Computed values

According to r²SCAN, Au2Tl2I3Br5 (P1) (remark: doubtful: it includes the strain energy of another functional's geometry) has a mixing enthalpy with respect to C2/m AuTlBr$_{4}$ and C2/m AuTlI$_{4}$ of -0.631 meV per atom.